Relaxed structures from a DFT study of the aqueous cleavage of the Ga-As bond of Ga(OH)2(H2O)-AsH2 (a cluster model of GaAs) by HF2⁻; 3 further explicit waters

They can include metastable forms and fragments. Learned potentials proposed many of the starting structures.

An intermediate (1 As, 2 F, 1 Ga, 13 H and 6 O atoms, charge -1, singlet), relaxed in B3LYP-D4 in a continuum of water:
23
pbc="F F F"
O -0.346 1.239 0.691
Ga -0.417 1.269 -1.264
O -0.738 -2.263 0.158
O 0.157 -0.46 -1.68
As -2.488 2.243 -2.061
F 1.08 2.341 -1.559
F 1.73 0.374 1.691
O 3.279 1.28 -0.273
O 1.422 -2.192 1.895
O -2.259 -0.438 1.439
H -1.09 0.678 1.063
H 0.532 0.878 1.111
H -0.114 -0.708 -2.577
H 2.577 1.696 -0.815
H -3.258 0.952 -1.787
H -2.188 1.842 -3.504
H -1.774 -1.201 1.019
H -0.426 -1.643 -0.552
H 2.774 0.91 0.491
H 2.215 -2.615 1.533
H 1.593 -1.211 1.825
H -2.296 -0.644 2.385
H 0.034 -2.328 0.769

An intermediate (1 As, 2 F, 1 Ga, 13 H and 6 O atoms, charge -1, singlet), relaxed in B3LYP-D4 in a continuum of water:
23
pbc="F F F"
O -0.375 1.702 0.861
Ga -0.87 -0.074 1.135
O -0.176 -1.339 -0.154
O -2.331 -0.641 2.118
As -2.825 0.5 -0.855
F 0.479 -0.494 2.424
F -0.118 -0.671 -2.429
O 0.854 1.673 -1.612
O 3.273 0.639 -0.661
O 2.357 -1.548 0.912
H 1.833 -1.197 1.672
H -2.027 -0.988 2.971
H 2.812 -2.34 1.233
H 0.323 1.939 1.491
H -4.14 1.106 -0.411
H -3.416 -0.596 -1.716
H 0.395 1.752 -0.74
H -0.166 -1.036 -1.22
H 0.48 0.845 -2.001
H 2.429 1.013 -1.008
H -2.541 1.48 -1.971
H 0.747 -1.596 0.081
H 3 -0.129 -0.119
